B1 Mg1 Ni1 O4 [Pnma, #62]; r²SCAN+U; calculated density: 4.21 g/cm^3; E_compound − E_competing phases: -9 meV per atom
NiGaTe2 (nickel gallium telluride) [P-3m1, #164]; r²SCAN+rVV10; calculated density: 6.11 g/cm^3; E_compound − E_competing phases: 70 meV per atom; E_coh: 3.50 eV per atom; total density of states (TDOS) at EF: 0.34 per eV per atom
Cu3 N3 Nb2 S1 [P2_1, #4]; r²SCAN+rVV10; calculated density: 7.03 g/cm^3; E_compound − E_competing phases: 92 meV per atom; E_coh: 5.48 eV per atom; total density of states (TDOS) at EF: 0.25 per eV per atom
Be7 O11 Si2 [Pna2_1, #33]; r²SCAN; calculated density: 3.03 g/cm^3; E_compound − E_competing phases: 59 meV per atom; E_coh: 6.28 eV per atom
F1 S4 Ti3 [P2_1/c, #14]; r²SCAN+rVV10; calculated density: 3.34 g/cm^3; E_compound − E_competing phases: 202 meV per atom; E_coh: 5.29 eV per atom
Bi1 Mo1 Sb1 Se5 [P1, #1]; r²SCAN+rVV10; calculated density: 6.13 g/cm^3; E_compound − E_competing phases: 54 meV per atom; E_coh: 3.56 eV per atom
Ti4Ru3Cu3 intermetallic [P4/mmm, #123]; r²SCAN; calculated density: 8.24 g/cm^3; E_compound − E_competing phases: 51 meV per atom; E_coh: 5.42 eV per atom; total density of states (TDOS) at EF: 0.64 per eV per atom
Ge1 O6 W2 [P2_1/m, #11]; r²SCAN; calculated density: 6.88 g/cm^3; E_compound − E_competing phases: 47 meV per atom; E_coh: 6.12 eV per atom; total density of states (TDOS) at EF: 0.09 per eV per atom